DFT results

ωB97M-V//r2SCAN+rVV10 gives a full inhibitor layer of aniline (bound by aniline + OH* → C6H6N* + H2O) on OH-covered m-HfO2(-111) (terminal hydroxyls: 2.3 nm⁻², bridging hydroxyls: 2.3 nm⁻²) (supercell area 1.31 nm², surface density 4.6 molecules per nm²) (remark: r2SCAN+rVV10 missed its lab check on layers' densities and losses; the full layer is unfavourable at 200 °C and 100 Pa) a reaction energy per molecule, averaged over the layer of 0.12 eV. rev-vdW-DF2//r2SCAN+rVV10 gives a full inhibitor layer of octylphosphonic acid (bound by OctPO3H2 → PC8H18O3* + ½ H2) on clean Ru(0001) (supercell area 1.57 nm², surface density 5.7 molecules per nm²) (remark: r2SCAN+rVV10 missed its lab check on layers' densities and losses) a reaction energy per molecule, averaged over the layer of -2.25 eV. RPBE//r2SCAN+rVV10 predicts that a full inhibitor layer of benzenethiol (bound by PhSH → C6H5S* + ½ H2) on clean Mo(110) (supercell area 1.54 nm², surface density 2.0 molecules per nm²) (remark: r2SCAN+rVV10 missed its lab check on layers' densities and losses) has a reaction energy per molecule, averaged over the layer of -2.49 eV. r2SCAN+rVV10 gives a full inhibitor layer of (dimethylamino)trimethylsilane (bound by SiMe3(NMe2) → SiC5H14N* + ½ H2) on bare cubic TaN(100), distorted (1.54 nm² cell, 1.9 molecules per nm²) (remark: this method missed its lab check on layers' densities and losses; its electronic state is in doubt) a reaction energy per molecule, averaged over the layer of -1.81 eV.